DFT results

compound	case	functional	remark	quadrupole coupling C_Q of ¹⁷O [MHz]	field-gradient asymmetry η
low-density amorphous structure of InGaZnO4 at 4.75 grams per cubic centimetre	O atom (bonded to 2 Ga; to 2 Ga and 1 Zn without the defect; 2.90 Å from the defect) at interstitial H (charge +1; as a hydroxyl; nearest metals Zn at 2.4 Å, Ga at 2.5 Å, Zn at 2.7 Å, Zn at 3.3 Å and Zn at 3.3 Å)	DFT (r2SCAN)	such values missed their lab check; a learned potential made the glass; includes a lasting rearrangement of the glass; the sign means little, as η is near 1	5.63	0.91